Calculated properties

According to HSE06 hybrid DFT, Nb_Mo–H_ad complex in free-standing monolayer 2H-MoTe2 (remark: the defect holds the carrier little better than the perfect sheet does; the same atoms are lower as another defect; such values missed their lab check) has a charge-state transition level (-/0) referenced to the VBM of 1.62 eV, a charge-state transition level (-/0) under the CBM of -0.05 eV and a CTL (0/-1) w.r.t. vacuum of -3.59 eV. At the CCSD(T)//ωB97X-D3(BJ) level, the gas-phase ion-pair formation e⁻ + InMe2(AsH3) → InMe2⁻ + AsH3⁺ + e⁻ (remark: not checked against measurements) shows a reaction threshold energy from thermochemistry at 0 K of 8.54 eV. At the scalar-relativistic ωB97M-V level, a two-atom system of uncharged S and V in free space (lowest-lying state found, measured from the free-atom dissociation limit) (remark: not checked against measurements) shows a pair interaction energy at an interatomic distance of 1.8 Å of -3.234 eV. At the HSE06 hybrid DFT level, an O atom (bonded to 3 Hf at 2.01 to 2.18 Å; 3.7 Å from the defect's centre; 3.1 Å into the amorphous HfO2 from the interface) at an O vacancy (charge +1; spin moment 1 μB; 0.9 Å into the amorphous HfO2 from the interface) in a stack of Si(001) with an overlayer of HfO2 (remark: one small model of the interface) shows an IAO-derived net atomic charge q(O) in the ground state of -0.75 e. According to rev-vdW-DF2 with HSE06 band edges, a tantalum interstitial defect (Ta(i)) in cubic CeO2 (chemical potentials referenced to the elemental phases) (remark: a lower state may be missing; an unsure finite-size correction; not checked against measurements) has a formation energy ΔE_f with the Fermi level at the center of the bandgap of -1.95 eV and an energetically most favorable charge state, Fermi level halfway between VBM and CBM of 4 e. At the transition-state theory with Eckart tunneling on PW6B95-D3(BJ)//ωB97X-D3(BJ) level, the gas-phase reaction Si(CH3)2(N(CH3)2)2 + SiCl(OSiH3)3 → SiCl(CH3)2(N(CH3)2) + Si(OSiH3)3(N(CH3)2) (second reactant: a molecular model of a chloride; surface modeled: silica) (remark: not checked against measurements; part of the path wasn't followed, so the barrier may be higher) shows a log₁₀ of the second-order rate constant (cm³ molecule⁻¹ s⁻¹) in the infinite-pressure limit at 100 °C of -30.4, a log₁₀ of the second-order rate constant (cm³ molecule⁻¹ s⁻¹) in the infinite-pressure limit at 200 °C of -27.8, a log₁₀ of the second-order rate constant (cm³ molecule⁻¹ s⁻¹) in the infinite-pressure limit at 300 °C of -26.1 and a log₁₀ of the second-order rate constant (cm³ molecule⁻¹ s⁻¹) in the infinite-pressure limit at 400 °C of -24.8. According to PBEsol ΔSCF on r²SCAN geometries, carbon at the oxygen position (C(O)) in monoclinic Ga2O3 (charge -2, on the O site with 4 Ga at 1.87 to 2.07 Å, atom: Ga with 1 C at 1.92 Å and 5 O at 1.97 to 2.32 Å, 1.9 Å from the defect) (remark: such values missed their lab check, which had only other elements) has a Ga 2p binding energy shift with respect to the corresponding site in the pristine bulk of -1.48 eV and a ΔE_B(Ga 2p) relative to the perfect-crystal Ga site average of -1.54 eV. According to r²SCAN+rVV10, zinc blende GaN with compensating vacancies on 2.08% of the cation sites and compensating vacancies on 2.08% of the N sites (stress-free, Ga47N47 cell) has an average effective coordination number of Ga of 3.9, an average length of bonds to Ga of 1.941 Å, an average effective coordination number of N of 3.9 and an average length of bonds to N of 1.941 Å. At the r²SCAN+rVV10//rev-vdW-DF2 level, ζ-Fe2N-type CV2 (remark: not checked against measurements) shows a temperature-dependent free energy of formation evaluated at 200 °C in the harmonic approximation of -0.560 eV atom⁻¹, a temperature-dependent free energy of formation evaluated at 300 °C in the harmonic approximation of -0.555 eV atom⁻¹ and a temperature-dependent free energy of formation evaluated at 400 °C in the harmonic approximation of -0.549 eV atom⁻¹. At the r²SCAN+rVV10 level, SiBr4 adsorbed on bare Mo(110) (coverage 0.89 per nm², reacted: split into SiBr (on Mo) and 3 × Br (on Mo), 3 Br-Si bonds opened) shows a Bader charge of the adsorbate, summed over its original atoms of -2.12 e and a work function change upon adsorption of 0.02 eV. According to a collision-limit estimate on ωB97M(2)//PBE0-D3(BJ), the gas-phase reaction SbI → Sb + I (remark: not checked against measurements) has a log10 of an upper bound on the high-pressure rate constant in s⁻¹ at 200 °C of -7.5, a log10 of an upper bound on the high-pressure rate constant in s⁻¹ at 300 °C of -3.7 and a log10 of an upper bound on the high-pressure rate constant in s⁻¹ at 400 °C of -1.0. At the RPBE//r²SCAN+rVV10 level, the reaction OH(surface) + HF(g) → F(surface) + H2O(g) on hydroxylated monoclinic ZrO2(-111), with 4.5 bridging OH per nm², after replacing 0.8 OH per nm² by F (lateral cell area of 1.33 nm²) (remark: not checked against measurements) shows a mean energy change of the reaction on going from zero to this coverage of -0.76 eV.